Crystal  System  Method  Remark  Result
amorphous mixed oxide of indium, gallium and zinc in the atomic proportions 3:1:2  In atom (bonded to 5 O; 2.77 Å from the defect) at interstitial H (charge +1; as a hydroxyl; nearest metals Ga at 2.7 Å, In at 2.8 Å, In at 2.8 Å, In at 2.8 Å and Zn at 2.9 Å)  LAK on r2SCAN geometries  such values missed their lab check, which had only other elements; a learned potential made the glass; includes a lasting rearrangement of the glass  QCC C_Q for In-115 141 MHz
amorphous HfO2 surface bearing 6.7 OH groups per nm²  reaction O-H* + MoOF4 → O-MoOF3* + HF, slab cell with a surface area of 1.19 nm²  r2SCAN+rVV10  one patch of a glass that a learned potential made; the saddle covers only part of the step  Bader charge of the reacting Mo atom at the transition state 3.07 e; Bader charge of the reacting F atom at the transition state -0.67 e
non-crystalline InGaZnO4  O atom (bonded to 1 In, 2 Ga and 1 Zn; 2.88 Å from the defect) at an O vacancy holding one H (charge +1; as H on metal; the missing O was bonded to 1 In, 1 Ga and 2 Zn; nearest metals Zn at 2.1 Å, Ga at 2.1 Å, In at 2.1 Å, Zn at 2.3 Å and Zn at 3.3 Å)  HSE06 on r2SCAN geometries  such values missed their lab check; a learned potential made the glass  electric quadrupole coupling constant C_Q of the O-17 nucleus 2.83 MHz
the gas-phase ion-pair formation e⁻ + Ti(NH3) → Ti⁻ + NH3⁺ + e⁻  -  ωB97M-V//ωB97X-D3(BJ)  not checked against measurements  Eth (thermochemical, 0 K) 10.68 eV